1. surface reaction IrF6(ads) + B(ads) → IrF5(ads) + BF(ads) on Ir(111) bearing 21.3 preadsorbed B per nm², 1.03 nm² cell: rev-vdW-DF2 (remark: this method missed its lab check on clean surfaces' barriers; the surface itself rearranges; an adsorbed state may be short-lived; the search may have missed a lower arrangement of the layer; the barrier may be too low, as DFT didn't follow the whole path; only an estimate, as no saddle converged) energy barrier measured from the isolated adsorbed reactants 1.02 eV
2. surface reaction H2O(ads) + Br(ads) → HBr(ads) + OH(ads) on Mo(321) bearing 6.3 preadsorbed Br per nm², 1.11 nm² cell: RPBE//rev-vdW-DF2 (remark: the saddle has no imaginary mode on a rigid slab; the saddle is mainly another motion than the bond's breaking) energy barrier measured from the isolated adsorbed reactants 0.81 eV, reverse barrier referenced to the products adsorbed separately 0.47 eV
3. *CH2CH(O)CCH + *O → *CHCCH(CH)O + *OH on Rh(100): RPBE//rev-vdW-DF2 energy barrier measured from the isolated adsorbed reactants 1.12 eV